DFT results

Q: What does r2SCAN+rVV10 give for cubic NaPtIn$_2$ (Fm$\bar{3}$m, No. 225)?
A: The density is 9.87 g/cm3, the cohesive energy is 3.54 eV atom⁻¹ and the DOS at the Fermi level is 0.249 per eV per atom.

Q: What does r²SCAN give for the monoclinic Ga$_3$RhO$_6$(100) surface (P2$_1$/m, No. 11)?
A: The adsorption energy (E$_{ad}$) of an intact H$_2$O molecule with the exchange-correlation functional employed is -1.28 eV.

Task: estimate the r²SCAN result for a neutral O vacancy in KSr15Ir8Ta8O48 (R3).
Answer: change in net spin moment caused by a single vacancy 0.86 μ_B

Task: estimate the PBEsol result for cubic ThSi (Fm$\bar{3}$m, No. 225).
Answer: density 8.13 g/cm3, energy above the convex hull of competing phases 126 meV per atom and DOS at the Fermi level 0.34 per eV per atom
Measurements on ThSi (orthorhombic, Pnma) find a density of 9.03 g/cm³ (theoretical density).

Q: What does r²SCAN give for cubic KBa$_7$In$_4$Nb$_4$O$_{24}$ (P$\bar{4}$3m, No. 215)?
A: The G is 83 GPa and the Young's modulus E is 211 GPa.

Task: estimate the r2SCAN+rVV10 result for PmCd2F7 (P-1).
Answer: formation energy from the elements -3.32 eV atom⁻¹

Q: What does r²SCAN give for the (001) surface of Ti2W3N5 (Amm2)?
A: The surface energy per unit area is 2.32 J m⁻².

Task: estimate the r²SCAN result for the monoclinic LiCu$_5$As$_2$S$_8$(010) surface (Pm, No. 6) (remark: may be polar).
Answer: surface energy per unit area 0.37 J m⁻²

Q: What does r²SCAN give for Sr2CaMoO6 (P21/c)?
A: The ε$_{elec}$ from r2SCAN is 4.29.

Task: estimate the HSE06 result for trigonal Ag$_4$Be$_8$Si$_3$O$_{16}$ (P$\bar{3}$m1, No. 164).
Answer: computed band gap 3.11 eV

Q: What does r2SCAN+rVV10, with faces that a learned potential relaxed and DFT didn't give for trigonal Hf$_2$Tl$_3$BBi$_2$ (P$\bar{3}$m1, No. 164)?
A: The formation energy of a 5 nm nanoparticle from MLIP-relaxed slabs (no DFT relaxation) is -0.131 eV atom⁻¹.

Q: What does r²SCAN give for the orthorhombic Lu$_2$GeO$_5$(110) surface (Pnnm, No. 58)?
A: The surface energy per unit area is 0.93 J m⁻².

Task: estimate the r2SCAN+U result for triclinic TlAl$_7$Cr$_7$SnSb$_8$O$_{48}$ (P1, No. 1) (remark: the magnetic order is undecided).
Answer: net magnetic moment μ 0.19 Bohr magnetons per atom

Task: estimate the r²SCAN result for monoclinic Ni$_2$Cu$_5$Sn$_4$Sb$_4$ (Cm, No. 8).
Answer: G 39 GPa and Young's modulus E 102 GPa

Task: estimate the r²SCAN result for rhombohedral NaLaTi$_2$O$_6$ (R32, No. 155).
Answer: density 5.10 g/cm3, energy above the convex hull of competing phases 24 meV per atom and cohesive energy 6.45 eV atom⁻¹

Q: What does r2SCAN+rVV10 give for orthorhombic Cs$_2$SiSb$_2$ (Ibam, No. 72)?
A: The density is 4.23 g/cm3, the energy above the convex hull of competing phases is 42 meV per atom and the cohesive energy is 2.84 eV atom⁻¹.

Q: What does HSEsol give for triclinic Cu$_{11}$Hg$_6$CdSn$_5$BTe$_{24}$ (P1, No. 1)?
A: The average volume per atom is 28.9 Å3/atom.

Task: estimate the r²SCAN result for monoclinic Ba$_2$Sn$_3$O$_8$ (C2/m, No. 12).
Answer: average volume per atom 16.2 Å3/atom

Q: What does r²SCAN give for neutral V$_{\mathrm{Al}}$ in orthorhombic W$_2$AlB$_2$ (Pmmn, No. 59)?
A: The change in net spin moment caused by a single vacancy is 0.00 μ_B.

Task: estimate the r2SCAN+rVV10 result for rhombohedral InGeSe (R$\bar{3}$m, No. 166).
Answer: density 5.41 g/cm3, energy above the convex hull of competing phases 6 meV per atom and cohesive energy 3.57 eV atom⁻¹

Q: What does r²SCAN give for tetragonal Zn$_2$SF$_2$ (P4$_2$/nmc, No. 137)?
A: The ε$_{elec}$ from r2SCAN is 3.76.

Q: What does PBEsol give for the delta3-MoN(10$\bar{1}$0) surface?
A: The surface energy per unit area is 2.31 J m⁻².

Task: estimate the r²SCAN result for trigonal Ca$_6$Y$_2$O$_9$ (P$\bar{3}$1m, No. 162).
Answer: G 70 GPa and Young's modulus E 172 GPa

Task: estimate the r²SCAN result for the (110) surface of antiperovskite La3AlN (Pm-3m).
Answer: surface energy per unit area 0.98 J m⁻²

Task: estimate the r²SCAN result for ScMn6Sn7 (Cm).
Answer: net magnetic moment μ 0.00 Bohr magnetons per atom

Task: estimate the r2SCAN+U, scaled to measurement result for rhombohedral ZnBr$_2$ (R$\bar{3}$m, No. 166).
Answer: Mn²⁺ luminescence energy from r2SCAN+U 1.81 eV

Task: estimate the r²SCAN result for rhombohedral Zn$_3$Ge$_5$Re$_4$O$_6$N$_{10}$ (R3m, No. 160).
Answer: bulk modulus B 241 GPa

Task: estimate the r²SCAN result for monoclinic CsSc$_4$S$_6$ (P2/m, No. 10).
Answer: specific surface energy of the easiest face in its most favourable termination 0.20 J m⁻² and Φ (lowest-energy face, lowest-energy termination) 0.78 eV

Task: estimate the r2SCAN+rVV10 result for rhombohedral Ca$_6$Zn$_2$As$_2$Se$_5$ (R$\bar{3}$m, No. 166).
Answer: computed direct band gap 1.21 eV

Task: estimate the r2SCAN+rVV10 result for orthorhombic AlAsO$_4$ (Cmmm, No. 65).
Answer: density 5.16 g/cm3, energy above the convex hull of competing phases -100 meV per atom and cohesive energy 5.27 eV atom⁻¹
Measurements on AlAsO4 (alarsite, P3121) find a density of 3.32 g/cm³.

Q: What does r²SCAN give for hexagonal Ti$_2$Co$_3$Si (P6$_3$/mmc, No. 194)?
A: The density is 6.90 g/cm3, the energy above the convex hull of competing phases is 94 meV per atom, the cohesive energy is 5.20 eV atom⁻¹ and the DOS at the Fermi level is 0.89 per eV per atom.

Q: What does r²SCAN give for trigonal Sc$_8$B$_8$N$_3$Cl (P$\bar{3}$m1, No. 164)?
A: The density is 3.74 g/cm3, the energy above the convex hull of competing phases is 22 meV per atom, the cohesive energy is 6.23 eV atom⁻¹ and the DOS at the Fermi level is 0.26 per eV per atom.